Task: estimate the r2SCAN result for Mg-doped Σ7 (0001) twist grain boundary in hcp Ru (Ru substitutional site, 1.1 Å off the boundary plane, 1 solute/1.33 nm²) (remark: this method missed its lab check).
Answer: segregation energy from substitutional solution in bulk ruthenium (negative when the solute is bound) -0.62 eV